Simulation summary

Within DFT-PBEsol, Sc2AlN3 (space group No. 164) ([11-20] axis strained uniaxially by -1%) is found to have an average transverse strain of 0.224 %.

Within HSE06@PBE, ordered Sn0.5Si0.25Ge0.25O2 (space group No. 65) (at 8 GPa) is found to have a computed smallest direct gap of 3.740 eV.

Within DFT-PBEsol, PbSi3CGe3 (space group No. 25) is found to have an average DOS within approximately ±0.2 eV of the Fermi level of 0.214 states/eV per atom.

Within GFN1-xTB (tight binding), MoSi3C4 (space group No. 156) (applied [11-20]–[1-100] shear of +1.5%) is found to have an average DOS within approximately ±0.2 eV of the Fermi level of 0.426 states/eV per atom, a strain energy of 0.688 meV atom⁻¹ and a stress in shear of 1.280 GPa.